We ran optB86b-vdW on r2SCAN geometries on bismuth replacing tungsten in W2C (P-31m, no. 162) (remark: not checked against measurements) and found that its defect formation energy of dissolved Bi, chemical potentials fixed by bulk Bi and bulk W is 5.49 eV.